When TaRuP (space group Pnma) (r2SCAN structure, axes b < a < c) is calculated with LAK, the (ρ₀λ)_a, constant mean free path is 36.3 ×10⁻¹⁶ Ω m², the (ρ₀λ)_b, constant mean free path is 33.3 ×10⁻¹⁶ Ω m², the ρ₀λ product along c (constant mean free path approximation) is 63.5 ×10⁻¹⁶ Ω m² and the ρλ (constant λ, from direction-averaged σ) is 40.9 ×10⁻¹⁶ Ω m².
When orthorhombic NiLuB<sub>4</sub> (space group Pbam) (r2SCAN structure, axes c < a < b) is calculated with LAK, the (ρ₀λ)_a, constant mean free path is 19.1 ×10⁻¹⁶ Ω m², the (ρ₀λ)_b, constant mean free path is 31.7 ×10⁻¹⁶ Ω m², the ρ₀λ product along c (constant mean free path approximation) is 10.7 ×10⁻¹⁶ Ω m² and the ρλ (constant λ, from direction-averaged σ) is 16.9 ×10⁻¹⁶ Ω m².
We ran TASK on rocksalt niobium(IV) carbide (remark: not checked against measurements) and found that its product of bulk resistivity and electron mean free path, ρ₀λ, for constant mean free path is 7.16 ×10⁻¹⁶ Ω m².
When Nb3Al2C (space group P4132) (r2SCAN structure) is calculated with r2SCAN with spin–orbit coupling, the product of bulk resistivity and electron mean free path, ρ₀λ, for constant mean free path is 35.8 ×10⁻¹⁶ Ω m².
We ran LAK on hexagonal Sn<sub>6</sub>Nb<sub>6</sub>Y (space group P6/mmm) (r2SCAN structure) and found that its (ρ₀λ)_a, constant mean free path is 46.2 ×10⁻¹⁶ Ω m², its ρ₀λ product along c (constant mean free path approximation) is 57.8 ×10⁻¹⁶ Ω m² and its ρλ (constant λ, from direction-averaged σ) is 49.5 ×10⁻¹⁶ Ω m².
We ran hybrid DFT (HSE06) on Zr5CuBi3 (space group P63/mcm) (r2SCAN structure) and found that its (ρ₀λ)_a, constant mean free path is 40.3 ×10⁻¹⁶ Ω m², its ρ₀λ product along c (constant mean free path approximation) is 13.6 ×10⁻¹⁶ Ω m² and its ρλ (constant λ, from direction-averaged σ) is 24.4 ×10⁻¹⁶ Ω m².
When cubic Al<sub>2</sub>Nb<sub>3</sub>N (space group P4<sub>1</sub>32) (r2SCAN structure) is calculated with hybrid DFT (HSE06), the product of bulk resistivity and electron mean free path, ρ₀λ, for constant mean free path is 43.3 ×10⁻¹⁶ Ω m².
When C40 TaSi2 (space group P6222) is calculated with hybrid DFT (HSE06) (remark: not checked against measurements), the (ρ₀λ)_a, constant mean free path is 19.2 ×10⁻¹⁶ Ω m², the ρ₀λ product along c (constant mean free path approximation) is 20.7 ×10⁻¹⁶ Ω m² and the (ρ₀λ)_avg, average over transport directions, constant mean free path is 19.7 ×10⁻¹⁶ Ω m².